Calculated properties

Within r2SCAN+U, HfMoO4 (space group Pc, no. 7) is found to have an energy of formation of -3.0 eV per atom.
Within r2SCAN+rVV10, RuWO6 (space group R-3, no. 148) is found to have an energy of formation of -1.5 eV per atom.
MgZn3Al4O10 (space group Pmc21, no. 26) (spin polarisation off) was studied in r2SCAN meta-GGA, where its energy of formation equals -2.7 eV per atom.
Within r2SCAN+rVV10, Ag2BiGeO5 (space group P-1) is found to have an energy of formation of -1.0 eV per atom.
CoTi2WN5 (space group P1, no. 1) was studied in r2SCAN meta-GGA, where its energy of formation equals -0.9 eV per atom.
Zr3Nb2Sn2Si (space group Fmm2) was studied in r2SCAN meta-GGA, where its energy of formation equals -0.6 eV per atom.
Li3ScF6 (space group P-3c1) was studied in r2SCAN0, where its energy of formation equals -3.7 eV per atom.
NiO2 (nickel(IV) oxide) (space group Pa-3, no. 205) was studied in r2SCAN+U, where its energy of formation equals -0.8 eV per atom.
Within B3LYP, Ca3TbAlTi3O12 (space group R3, no. 146) is found to have an energy of formation of -3.4 eV per atom.
MnGaB (space group P2/c, no. 13) was studied in r2SCAN meta-GGA, where its energy of formation equals -0.3 eV per atom.
WBi3 (space group Pmma, no. 51) was studied in r2SCAN+rVV10, where its energy of formation equals 0.1 eV per atom.
Within r2SCAN+rVV10, Mg5Ru8Sb3 (space group Pm-3m) (no spin) is found to have an energy of formation of -0.1 eV per atom.